First-principles data

We ran DFT-r2SCAN on a (211) slab of Zr₅Hg₃ (I4/mcm) and found that its surface energy is 1.6 J/m2. When the (111) surface of Ti6Ga2O (Fm-3m) is calculated with DFT-r2SCAN, the surface energy is 1.9 J/m2. When a (011̄2) slab of Ti₃O₂ (R3̄c) is calculated with DFT-r2SCAN, the surface energy is 2.0 J/m2. We ran DFT-r2SCAN on a (110) slab of K₂SnSe₃ (P1̄) and found that its surface energy is 0.1 J/m2. We ran DFT-r2SCAN on a (102) slab of TlAgZn₂S₄ (I4̄2m) and found that its surface energy is 0.4 J/m2. When a (101) slab of Li₂SnN₂ (I4̄2d) is calculated with DFT-r2SCAN, the surface energy is 1.2 J/m2. We ran r2SCAN+rVV10 on a (0001) slab of cadmium indium telluride (R3̄m) and found that its surface energy is 0.2 J/m2. We ran DFT-r2SCAN on a (001) slab of NaLi₁₅Ta₁₆O₄₈ (P1̄) (remark: may be polar) and found that its surface energy is 0.9 J/m2. When a (101) slab of ordered In₀.₅Al₀.₅Bi (I4̄2d) is calculated with DFT-r2SCAN, the surface energy is 0.5 J/m2. We ran r2SCAN+rVV10 on a (123) slab of thallium tetracyanoborate (I4₁/a) and found that its surface energy is 0.2 J/m2. Experimentally, Cu (Fm-3m) has a mean surface energy of 1.67 J/m² (solid-vapour, used for boundary data at 1065 C). When a (331) slab of copper is calculated with r2SCAN+rVV10, the surface energy is 2.1 J/m2. We ran DFT-PBEsol on a (111) slab of Y₂Ni₂In (Cmmm) (spin polarization neglected) and found that its surface energy is 1.3 J/m2.